DFT results

MACE-MPA-0 (machine-learned potential) gives YInGa4Al2N8 (Cm, no. 8) a bulk elastic modulus of 142 GPa.
LDA predicts that N on the O site (next to 2 Cr and 1 Mn) in CrMnO4 (P2_1/m, no. 11) (dopant: N, 6.25%) has a net magnetic moment of the simulation cell (spin only) of 19 Bohr magnetons and a maximum site-projected spin moment of 2.704 Bohr magnetons.
PBE predicts that the (11-20) surface plane of In4AlP3As2 (R3m, no. 160) (6.3 Å thick) has a surface formation energy of 0.60 J/m^2.
PBE+D3(BJ) gives the (110) surface of zinc-blende MgSe (F-43m) (12.6 Å film) (remark: doubtful: it includes the strain energy of another functional's geometry) a surface formation energy of 0.69 J/m^2.
PBEsol predicts that ZrGe2Si3N8 (Pm) has a density of 4.230 g/cm3, an average nearest-neighbor distance of 1.780 Å, a lattice parameter a of 7.985 Å, a length of lattice vector b of 3.039 Å, a unit-cell edge length c of 8.012 Å and a conventional-cell β of 119.1 degrees.
PBEsol gives Pb2HfZrO6 (R3m) an atomic volume of 14.4 Å3/atom.
PBE+D2 gives Si4GeC3 (P-43m, no. 215) an atomic volume of 12.6 Å3/atom.
vdW-DF-C09 predicts that Sn on the Bi site in AgBiSCl2 (Cmcm, no. 63) (1 out of 6) has a computed largest gap near EF of 1.000 eV and a computed HOMO-LUMO gap of 0.000 eV.